Simulation summary

| Compound | Case | Functional | Remark | Core-level Si 2p binding-energy shift (relative to the perfect crystal) [eV] |
|---|---|---|---|---|
| zircon (ZrSiO₄) | pair made of substitutional F on the O site and the Zr vacancy, charge -3, atom: Si with 3 O at 1.60 Å and 1 F at 1.62 Å, 1.6 Å from the defect | PBEsol ΔSCF on r2SCAN geometries | such values missed their lab check; the frozen core may make Si's shifts 10 to 20% too large | 0.03 |